Computed values

According to r2SCAN+rVV10, MnZn5In11AlSn6Sb24 (space group P1) has a modulus of rigidity (G) of 24 GPa and a Young's modulus of elasticity of 62 GPa.
At the r2SCAN+rVV10 level, Na2La2Th5 intermetallic (space group P-3m1) shows a modulus of rigidity (G) of 15 GPa and a Young's modulus of elasticity of 39 GPa.
According to r2SCAN meta-GGA, Ir3AuSn4 intermetallic (space group Pmn2_1) has a modulus of rigidity (G) of 51 GPa and a Young's modulus of elasticity of 137 GPa.
According to r2SCAN meta-GGA, Mn4GeS8 (space group F222) has a modulus of rigidity (G) of 19 GPa and a Young's modulus of elasticity of 46 GPa.
According to r2SCAN meta-GGA, TbNiIrAs2 (terbium nickel iridium arsenide) (space group P4/nmm) has a modulus of rigidity (G) of 62 GPa and a Young's modulus of elasticity of 164 GPa.
At the r2SCAN meta-GGA level, NaLi3Mo6Se8 (sodium lithium molybdenum selenide) (space group R-3) shows a modulus of rigidity (G) of 33 GPa and a Young's modulus of elasticity of 83 GPa.
At the r2SCAN meta-GGA level, GdGaAl22Ge6O48 (space group P1) shows a modulus of rigidity (G) of 102 GPa and a Young's modulus of elasticity of 259 GPa.
At the DFT (PBEsol) level, TiNi3Zn4 (space group R-3m) shows a modulus of rigidity (G) of 35 GPa and a Young's modulus of elasticity of 97 GPa.
At the r2SCAN+rVV10 level, Mg5InAl9Te20 (magnesium indium aluminum telluride) (space group I-4) shows a modulus of rigidity (G) of 17 GPa and a Young's modulus of elasticity of 42 GPa.
At the r2SCAN+rVV10 level, NaLi2Mg6Ga3Te12 (space group Pmn2_1) shows a modulus of rigidity (G) of 12 GPa and a Young's modulus of elasticity of 32 GPa.
According to r2SCAN meta-GGA, ZrTi2C3 (space group P-3m1) has a modulus of rigidity (G) of 178 GPa and a Young's modulus of elasticity of 431 GPa.
At the r2SCAN+U+rVV10 level, Cs2La2Ti3O10 (cesium lanthanum titanium oxide) (space group I4/mmm) shows a modulus of rigidity (G) of 55 GPa and a Young's modulus of elasticity of 137 GPa.
According to r2SCAN meta-GGA, Zr5N6 (zirconium nitride) (space group P-3m1) has a modulus of rigidity (G) of 100 GPa and a Young's modulus of elasticity of 263 GPa.
At the r2SCAN meta-GGA level, Sn5O6 (space group P21/c) shows a modulus of rigidity (G) of 24 GPa and a Young's modulus of elasticity of 57 GPa.
At the r2SCAN+rVV10 level, K2PbSnI2Cl4 (space group P2_1/c) shows a modulus of rigidity (G) of 7 GPa and a Young's modulus of elasticity of 19 GPa.
At the r2SCAN meta-GGA level, MgMoB4 (magnesium molybdenum boride) (space group Cmcm) shows a modulus of rigidity (G) of 221 GPa and a Young's modulus of elasticity of 505 GPa.
According to r2SCAN+U+rVV10, TlFe(CO3)(SeO3) (space group R3) has a modulus of rigidity (G) of 23 GPa and a Young's modulus of elasticity of 61 GPa.
At the r2SCAN+rVV10 level, PbSnP4N8 (space group Cm) shows a modulus of rigidity (G) of 63 GPa and a Young's modulus of elasticity of 153 GPa.
At the r2SCAN meta-GGA level, IrIn3 intermetallic (space group I-4) shows a modulus of rigidity (G) of 11 GPa and a Young's modulus of elasticity of 31 GPa.
According to r2SCAN meta-GGA, HfTiMo intermetallic (space group P3m1) has a modulus of rigidity (G) of 41 GPa and a Young's modulus of elasticity of 113 GPa.
According to r2SCAN meta-GGA, Ta48PdSi15 (tantalum palladium silicide) (space group P1) has a modulus of rigidity (G) of 91 GPa and a Young's modulus of elasticity of 239 GPa.
At the r2SCAN+D4 level, Y2Te3 (space group C2/m) shows a modulus of rigidity (G) of 15 GPa and a Young's modulus of elasticity of 38 GPa.
At the r2SCAN meta-GGA level, Gd2Th2UO10 (gadolinium thorium uranium oxide) (space group Immm) shows a modulus of rigidity (G) of 77 GPa and a Young's modulus of elasticity of 205 GPa.
At the r2SCAN meta-GGA level, Mg4SnGe11Se24 (space group P312) shows a modulus of rigidity (G) of 15 GPa and a Young's modulus of elasticity of 38 GPa.
According to r2SCAN+D4, Sb2Po3 (space group C2/m) has a modulus of rigidity (G) of 17 GPa and a Young's modulus of elasticity of 43 GPa.
At the r2SCAN meta-GGA level, AgMg2InS4 (silver magnesium indium sulfide) (space group Pmn2_1) shows a modulus of rigidity (G) of 18 GPa and a Young's modulus of elasticity of 48 GPa.
According to r2SCAN+U, LiMn2(PO4)2·2H2O (space group P1) has a modulus of rigidity (G) of 35 GPa and a Young's modulus of elasticity of 89 GPa.
According to r2SCAN+rVV10, Li4UO5 (lithium uranium oxide) (space group I4/m) has a modulus of rigidity (G) of 58 GPa and a Young's modulus of elasticity of 144 GPa.
At the r2SCAN meta-GGA level, Mg2HfNi (space group Cmcm) shows a modulus of rigidity (G) of 36 GPa and a Young's modulus of elasticity of 91 GPa.
According to r2SCAN meta-GGA, Lu2Hf3 (space group P21/m) has a modulus of rigidity (G) of 48 GPa and a Young's modulus of elasticity of 120 GPa.
At the r2SCAN+rVV10 level, NaTlIn2Se4 (space group R-3m) shows a modulus of rigidity (G) of 26 GPa and a Young's modulus of elasticity of 66 GPa.
According to r2SCAN meta-GGA, MgRuB2 (magnesium ruthenium boride) (space group Pnma) has a modulus of rigidity (G) of 89 GPa and a Young's modulus of elasticity of 231 GPa.